DFT results

Rh2MnIn [Fm-3m]
functional: r2SCAN
shear modulus: 79.2 GPa
Young's modulus: 206 GPa
Poisson ratio: 0.30
density: 10.2 g/cm³
hydrostatic bulk modulus: 174 GPa
universal anisotropy index: 0.55

C9H12ClN3O4 [P-1]
functional: r2SCAN+rVV10 shifted to the HSE06 gap
refractive index at 589 nm (at 38° from b): 1.55
refractive index at 589 nm (at 35° from c): 1.95
refractive index at 589 nm (at 45° from a): 2.20

RbLiZnPo2 [I-4m2]
functional: r2SCAN+rVV10 shifted to the HSE06 gap
calculated onset above band gap: 0.07 eV
onset of direct absorption at 10 per μm: 2.44 eV
direct absorption at 589 nm: 5.6 per μm
efficiency of an ideal solar cell 0.5 μm thick by direct absorption: 29.9 %

Ag2TeS3 [Cmc21]
functional: r2SCAN+rVV10
mean Bader basin volume (Ag): 21.9 Å³
mean Bader basin volume (Te): 27.3 Å³
mean Bader basin volume (S): 26.6 Å³

Sn2Se3 [R-3c]
functional: r2SCAN+rVV10
permittivity at 633 nm (ε1): 11
permittivity at 633 nm (ε2): 9.5

Sr2NiIr2 [Immm]
functional: r2SCAN
mean Bader charge (Sr): 1.31 e
mean Bader charge (Ni): -0.32 e
mean Bader charge (Ir): -1.15 e

Tl2HgThBr6 [R3]
functional: r2SCAN shifted to the HSE06 gap+SOC
onset of direct absorption at 1 per μm: 3.80 eV
calculated onset above band gap: 0.08 eV
onset of direct absorption at 10 per μm: 3.98 eV
direct absorption at 589 nm: 0.00 per μm
efficiency of an ideal solar cell 0.5 μm thick by direct absorption: 0.2 %

spinel Y2ZnS4
functional: r2SCAN
highest NQR line (S): 5.75 MHz

Y2W2C3 [C2/m]
functional: r2SCAN
bulk modulus: 178 GPa

Y6PtTe3Se2 [C2/m]
functional: r2SCAN+rVV10
formation energy: -1.7 eV/atom

Hf4C3P [R-3m]
functional: r2SCAN
nearest neighbours (Hf–C): 2.27 Å
nearest neighbours (Hf–P): 2.62 Å

Ti4MnAl3 [P4/mmm]
functional: r2SCAN
permittivity at 633 nm (ε1): 4.8
permittivity at 633 nm (ε2): 22

CuRuO3 [Im-3]
functional: r2SCAN
magnetisation: 0.35 T
spin polarisation at Fermi level: -100 %

Y6Mg5Au [Cmmm]
functional: r2SCAN
colour CIELAB (L*): 78
colour CIELAB (a*): 2
colour CIELAB (b*): 1
colour CIELAB (C*): 2

ZrFeIrIn [F-43m]
functional: r2SCAN
sizes of spin moments (with spin-orbit coupling, Fe): 2.75 μB

C18H24FeN14O6 [R-3]
functional: HSE06
calculated least direct gap: 3.16 eV
calculated band gap with spin-orbit coupling: 3.10 eV

ScRh3Sn2 [P-3m1]
functional: r2SCAN
states at the Fermi level per eV per atom of its element (Sc 3d): 0.34
states at the Fermi level per eV per atom of its element (Rh 4d): 0.77
states at the Fermi level per eV per atom of its element (Sn 5s): 0.056
states at the Fermi level per eV per atom of its element (Sn 5p): 0.32

CsTl2Mn3Cl9 [R-3m]
functional: r2SCAN+U+rVV10
largest spin moment within a sphere: 4.45 μB

PtAlTaO6 [P42nm]
functional: r2SCAN
electron effective mass: 0.59 m_e

Rb3V3O8 [P-3m1]
functional: r2SCAN+U
distance to the next valence band of its spin: 0.09 eV

Ru5Rh4 [I4/mmm]
functional: r2SCAN
colour CIELAB (L*): 91
colour CIELAB (a*): -1
colour CIELAB (b*): 1
colour CIELAB (C*): 1

SrPd2Zn3 [Cmcm]
functional: r2SCAN
width of hyperbolic range: 0.00 eV
mean interband ε2 from 800 to 2500 nm: 42

C2H5FeN2O3S [C2/c]
functional: r2SCAN+rVV10
energy above hull: 457 meV/atom
cohesive energy: 4.13 eV/atom
density: 2.16 g/cm³

CaCoPtGe2 [I-4m2]
functional: r2SCAN
nearest neighbours (Co–Ge): 2.44 Å
nearest neighbours (Pt–Ge): 2.44 Å
nearest neighbours (Ca–Ge): 3.21 Å